Simulation summary

| Compound | Symmetry | Functional | Colour CIELAB (L*) | Colour CIELAB (a*) | Colour CIELAB (b*) | Colour CIELAB (C*) |
|---|---|---|---|---|---|---|
| SrIr2Al2 | #139 | r2SCAN meta-GGA | 81 | -2 | 1 | 2 |